{"formula": "gas-phase dissociative ionization e⁻ + Ta(NtBu)H → Ta(NtBu) + H⁺ + 2 e⁻", "xc": "r2SCAN-D4//ωB97X-D3(BJ)", "remark": "not checked against measurements; a ground state's spin is unsure; lacks the spin-orbit correction", "0 K thermochemical threshold energy [eV]": 16.57}
{"formula": "tetragonal (P42/nmc) HfO2 with Lu on 6.25% of the cation sites and Nb on 6.25% of the cation sites", "case": "stress-free, one quasi-random Hf28Lu2Nb2O64 cell", "xc": "r2SCAN+rVV10", "remark": "this method missed its lab check; the tetragonal cell is distorted, and is tetragonal only on average; the cell is held, and may deform if free; functionals disagree widely", "direction-averaged clamped-strain static permittivity": 50.8, "smallest eigenvalue of the static ε_r tensor at zero strain change": 20.0, "intermediate principal static dielectric constant at constant strain": 62.0, "greatest principal value of the static relative permittivity tensor at zero strain change": 70.5}
{"formula": "In-Zn-O in the amorphous phase (In:Zn at. ratio 1:3)", "case": "O atom (bonded to 4 Zn; 2.72 Å from the defect) at an O vacancy (charge 0; the missing O was bonded to 1 In and 3 Zn; nearest metals Zn at 1.6 Å, Zn at 1.8 Å, In at 1.9 Å, Zn at 3.1 Å and Zn at 3.2 Å)", "xc": "r2SCAN", "remark": "such values missed their lab check; a learned potential made the glass; it may ionize in a larger cell", "¹⁷O NMR quadrupolar coupling parameter C_Q [MHz]": -1.42, "η_Q": 0.74}
{"formula": "initially unpassivated nickel (110) surface with hydrogen adsorbed to an areal density of 1.5 atoms/nm²", "case": "0.68 nm² surface cell", "xc": "rev-vdW-DF2//r2SCAN+rVV10", "remark": "its electronic state is in doubt; r2SCAN+rVV10 missed its lab check on level shifts", "electron work function [eV]": 4.79, "ΔΦ relative to the unmodified surface [eV]": 0.01}
{"formula": "an isolated pair of neutral I and Tl atoms", "case": "lowest electronic state found, head-on collision, by centre-of-mass energy", "xc": "scalar-relativistic Hartree-Fock", "remark": "not checked against measurements", "turning-point distance for a collision energy of 300 eV [Å]": 1.054, "turning-point distance for a collision energy of 1000 eV [Å]": 0.788, "turning-point distance for a collision energy of 3000 eV [Å]": 0.577}
{"formula": "amorphous indium gallium zinc oxide (In:Ga:Zn = 2:1:2 in atomic ratio) with interstitial hydrogen", "case": "number of atoms: 161, sample index: 5, Fermi level: CBM, reference: ½H2", "xc": "HISS", "remark": "a learned potential made the glass; the activation energy is too high, to judge by measurements", "E_f + E_m (lowest formation energy, long-range migration barrier), q = +1 [eV]": 0.54}
{"formula": "monoclinic hafnium oxide", "case": "Mn_Hf, charge -2, spin 5/2, about C1 symmetry, nucleus: Hf with 7 O at 1.96 to 2.28 Å, 3.83 Å from the atom with the most spin", "xc": "DD-PBE0 on HSE06 geometries", "spin-up minus spin-down electron count in the atom's Voronoi cell [electrons]": 0.009}
{"formula": "amorphous indium gallium zinc oxide (In:Ga:Zn = 4:2:3 in atomic ratio) with interstitial oxygen", "case": "peroxide dumbbell when relaxed at charge 0, O–In bonds of 2.11/2.29 Å at one end and 2.17/2.21 Å at the other, ε_F at CBM, vs. ½O2", "xc": "HSE06 (relaxed in HSE06)", "remark": "a learned potential made the glass; not checked against measurements, and a related check on crystals missed; one site in one model", "E_f (q = 0) [eV]": 1.00, "E_f (q = -1) [eV]": 0.68, "E_f (q = -2) [eV]": -0.17}
{"formula": "the product complex of the gas-phase ligand exchange PtCl2(CO)2 + BH3 → PtHCl(CO)2 + BH2Cl", "case": "singlet", "xc": "ωB97X-D3(BJ)", "interatomic distance R(Pt-Cl) for the bond cleaved during the reaction [Å]": 3.47, "Pt-Cl MBO (bond broken on reaction)": 0.06, "interatomic distance R(B-H) for the bond cleaved during the reaction [Å]": 4.37, "B-H MBO (bond broken on reaction)": 0.00, "Pt–H distance (bond formed in the reaction) [Å]": 1.57, "Mayer bond order (MBO) of the Pt–H bond created during the reaction": 0.85}
{"formula": "anosovite-type tantalum(V) nitride", "case": "B_N, Wyckoff position 4c, coordinated by 4 Ta at an average distance of 2.14 Å", "xc": "HSE06", "remark": "an unsure finite-size correction", "zero-phonon line energy E_ZPL for capture of a hole by the defect with charge +5 [eV]": 1.32, "reorganisation energy λ for hole capture by a centre of charge +5 [eV]": 0.73, "mean phonon energy ħω for hole capture at q = +5 [meV]": 54, "Huang–Rhys factor S (lower bound, hole capture, q = +5)": 13.6, "classical hole capture barrier (q = +5) [eV]": 0.12, "vertical emission energy for radiative hole capture by the +5 state [eV]": 0.58}
{"formula": "2H-tungsten diselenide", "case": "N_i, Δμ_i = 0 for all elements, relative to the elemental phases", "xc": "rev-vdW-DF2 with HSE06 band edges", "remark": "a lower state may be missing; not checked against measurements", "formation energy (E_F = E_g/2) [eV]": 2.09, "lowest-formation-energy charge state at midgap [e]": -1}
{"formula": "gas-phase dissociation Rh(iPr-amd)⁻ → Rh⁻ + iPr-amd", "case": "iPr-amd: N,N'-diisopropylacetamidinato", "xc": "ωB97M-V//ωB97X-D3(BJ)", "remark": "not checked against measurements; a ground state's spin is unsure; an atom's spin-orbit lowering may be too small", "D(0 K) [eV]": 2.44}
{"formula": "the reaction CH3C(C)O* → CH3CO* + C* on Rh(111)", "xc": "rev-vdW-DF2", "remark": "this method missed its lab check", "E_a from the adsorbed reactant [eV]": 0.60}
{"formula": "In–Sb bond cleavage in InCl2(H2O)-SbH2 (a cluster model of InSb) by HCl in aqueous solution", "case": "extra explicit H2O: 3, etchant: 1 mol/L, preassociated, pathway: metal binds incoming ligand first", "xc": "ωB97M-V/SMD//B3LYP-D4", "remark": "this method missed its lab check; includes the metal's uptake of water; the metal may hold too few waters", "G(reactant complex) − G(separated reactants) at 25 °C [kJ mol⁻¹]": 10.0, "Gibbs free energy of the first transition state (In-Cl bond formation) relative to the separated reactants at 25 °C [kJ mol⁻¹]": 27.3, "Gibbs energy change at 25 °C from the separated reactants to the first intermediate (bond uncleaved, metal bearing a new group other than water) [kJ mol⁻¹]": -10.9, "G(TS2, 2 H transfers) − G(separated reactants) at 25 °C [kJ mol⁻¹]": 68.7, "free energy of intermediate 2, with the bond unbroken and a new non-aqua ligand on the metal centre, relative to the isolated reactants at 25 °C [kJ mol⁻¹]": 11.4, "relative Gibbs energy of the post-reaction complex (25 °C, separated reactants as zero) [kJ mol⁻¹]": -4.9}
{"formula": "the gas-phase dissociation TiEtCl → TiCl + C2H5", "xc": "PBE0-D3(BJ)//ωB97X-D3(BJ)", "remark": "not checked against measurements", "dissociation energy at 0 K [eV]": 2.46}
{"formula": "dissociative ionization of gaseous SOCl2 into SOCl + Cl⁺ + 2 e⁻ by electron impact", "xc": "ωB97M-V//ωB97X-D3(BJ)", "remark": "not checked against measurements", "0 K thermochemical threshold energy [eV]": 15.15}